Simulation summary

rev-vdW-DF2//r2SCAN+rVV10 gives the reaction HfCp(NMe2)3 → C11H22HfN3* + H* (by C-H scission; HfCp(NMe2)3 = (cyclopentadienyl)tris(dimethylamido)hafnium) at a full inhibitor layer of diethyl sulfide (bound by Et2S → C2H5S* + C2H5*; 2.5 per nm²) on bare Ru(0001) (1.57 nm² cell) (remark: not checked against measurements; the inhibitors move aside, over an unknown barrier) a reaction energy (from the separated reactants to the adsorbed products) of 0.36 eV.